Calculated properties

## HgAg2GeSe2S2(230) surface (#7)
r2SCAN results
remark: perhaps lowered by a distortion
surface energy: 0.24 J/m²

## Ga11FeSe30(010) surface (#1)
r²SCAN+rVV10 results
surface energy: 0.16 J/m²

## RhMn2Ti3(11-20) surface (#164)
r2SCAN results
surface energy: 2.07 J/m²

## Li4Ta3NbO12 (R3), (10-14) surface
r2SCAN results
surface energy: 1.02 J/m²

## InAcSr(10-12) surface (#194)
r2SCAN results
surface energy: 0.71 J/m²

## Co4MnTi3(0001) surface (#166)
r2SCAN results
surface energy: 2.76 J/m²

## SrCs4Br6(21-31) surface (#167)
r²SCAN+rVV10 results
surface energy: 0.25 J/m²

## HfTi7O16 (P1), (010) surface
r2SCAN results
surface energy: 1.16 J/m²